formula  space group  case  functional  E_strain [meV/atom]  shear stress component [GPa]
MgZnSiO4  I212121  +1.5% shear strain between [010] and [100]  rigid-ion Morse (force field)  0.547  1.012